Calculated properties

Crystal; Space group; System; Theory; Result; measured
ordered Zr0.25Ti0.75O2; #21; biaxial ε∥ = +1.5%, (010) plane; GGA-PBE; "E_strained − E_unstrained 4.381 meV/atom; avg. in-plane stress (+ = tension) 3.795 GPa"; -
ZrO2; P42/nmc; -1% uniaxial strain along [100]; GGA-PBEsol; computed Eg^dir 4.079 eV; ZrO2 (tetragonal, P42/nmc): smallest direct gap = 5.87 eV (film, nanostructure, 5 nm layers in Al2O3 nanolaminate, Al2O3 absorption subtracted, optical transmission and reflection)
indium monobismuthide (InBi); #59; -; vdW-DF2; "density of states at the Fermi energy 0.566 states/eV per atom; mean magnitude of the group velocity on the Fermi surface 8.643 10⁵ m/s"; -
Cs2PbSnBr6; #225; under uniaxial strain of -0.8% in the [001] direction; GGA-PBEsol; "hole effective mass (harmonic mean over directions) 0.072 m_0; E_strained − E_unstrained 0.408 meV/atom; uniaxial stress σ (positive in tension) -0.408 GPa"; -